At the r2SCAN+rVV10 level, a substrate-free ZrO2 film with a thickness of 2 cation layers, cut parallel to the (001) plane of the polar Pca21 crystal (polar axis: c, supercell: 1x2, area: 53 Å², O²⁻ moved from − face to + face: 1 per supercell, face signs: as-cut polarization) (remark: not checked against measurements; the film left that phase as it relaxed, and what it became depends on the search; rough, as the bare film leaves this phase) shows a surface charge-pair formation energy E_f with respect to the clean film (per pair, negative when favoured) of -1.121 eV.
At the PBEsol on r2SCAN+rVV10 geometries level, a substrate-free HfO2 film with a thickness of 6 cation layers, cut parallel to the (001) plane of the polar Pca21 crystal (polar axis c, with 2 × (O added as a peroxide) on each face per 26 Å² cell, faces named by its polarization as cut) (remark: not checked against measurements; the film left that phase as it relaxed, and what it became depends on the search; rough, as the bare film leaves this phase) shows an E_ads per O bound as peroxide (vs. bare film + O2, negative if favorable) of 0.187 eV.
According to PBEsol on r2SCAN+rVV10 geometries, an isolated slab with 6 metal-atom layers built from bulk antipolar Pbca Hf0.5Zr0.5O2 in the (100) orientation (orientation referred to a 10.0 Å × 5.2 Å × 5.1 Å cell, cation planes alternately Hf and Zr, peroxide formed by adding 1 O per 27 Å² to each face) (remark: not checked against measurements; the bare film is only metastable) has an E_ads per O bound as peroxide (vs. bare film + O2, negative if favorable) of 0.099 eV.